Simulation summary

Compound	Case	Method	Remark	Smallest-magnitude principal value of the ¹⁰³Rh hyperfine tensor [MHz]	Principal component of the ¹⁰³Rh A tensor intermediate in absolute value [MHz]	Rhodium-103 principal hyperfine constant largest in magnitude [MHz]	Core-polarization contribution to the ¹⁰³Rh Fermi-contact hyperfine term [MHz]
3C-SiC	substitutional Rh on the Si site (Rh(Si)), 3C polytype, charge -1, spin 1, about Cs symmetry, nucleus: Rh with 4 C at 2.02 Å, part of the defect and with the most spin	hybrid DFT (HSE06)	transition-metal guests' couplings missed their lab check; the ground state is unsure; the orbital term is left out, and may be large	11.8	12.1	18.2	5.16